| Compound | Symmetry | Case | Functional | Remark | Mean Fermi velocity [×10⁵ m/s] |
|---|---|---|---|---|---|
| LuNiB4 | Pbam | at the r2SCAN equilibrium geometry, lattice constants ordered c < a < b | HSE06 | - | 4.86 |
| η2-CuAl | C2/m | relaxed using the r2SCAN functional, b the shortest axis and a the longest | LAK | - | 11.6 |
| ZrPtSi | Pnma | r2SCAN-relaxed structure, b < a < c | HSE06 | its Fermi surface is small, so slight doping could change this greatly | 4.14 |
| 1T-Ta2CS2 | P-3m1 | r2SCAN structure | LAK | without dispersion, so weakly bound layers or chains may lie too far apart | 6.91 |
| ZrOs | Pm-3m | r2SCAN lattice parameters and atomic positions | r2SCAN + spin-orbit coupling | - | 8.77 |
| Sc2Pt3Si2 | Pbam | at the r2SCAN equilibrium geometry, lattice constants ordered c < a < b | r2SCAN | - | 3.78 |
| YRe2 | P63/mmc | r2SCAN structure | PBEsol | - | 4.10 |
| LaNiSn2 | Cmcm | r²SCAN meta-GGA geometry, axes labelled b, c, a from longest to shortest | r2SCAN | - | 5.93 |
| LaOs2Si2 | I4/mmm | r2SCAN lattice parameters and atomic positions | r2SCAN + spin-orbit coupling | - | 5.42 |
| Lu2Au2In | P4/mbm | r2SCAN lattice parameters and atomic positions | HSE06 | - | 7.08 |
| Sr5Al9 | R-3m | r2SCAN lattice parameters and atomic positions | PBEsol | - | 4.82 |
| delta-Pd2Al3 | - | r2SCAN lattice parameters and atomic positions | HSE06 | - | 11.6 |